r2SCAN+rVV10 predicts that AsBi₃S₆ [Cmc2₁, orthorhombic] has a volume of 25.5 Å³/atom.